Simulation summary

| compound | space group | method | result |
|---|---|---|---|
| TlYCu2F8 | I422, #97 | DFT-r2SCAN | Cu-projected spin moment magnitude from a calculation with spin-orbit coupling 0.76 μ_B |
| Ca3MgAu4 | P4/mmm, #123 | DFT-r2SCAN | average net Bader charge per Ca atom 1.39 e; average net Bader charge per Mg atom 1.58 e; average net Bader charge per Au atom -1.44 e |
| SrFe2OSe2 | Pmmn, #59 | DFT-r2SCAN | B/G 1.98; longitudinal sound velocity 4.18 km/s; transverse sound velocity 2.30 km/s; mean sound speed 2.56 km/s; Debye characteristic temperature 278 K; minimum lattice thermal conductivity κ_min 0.65 W m⁻¹ K⁻¹ |
| Y2Ni3Zn | P6_3/mmc, #194 | DFT-r2SCAN | Y-4d N(E_F) per eV per Y atom 0.59; Ni-3d N(E_F) per eV per Ni atom 0.42; Zn-3d N(E_F) per eV per Zn atom 0.012 |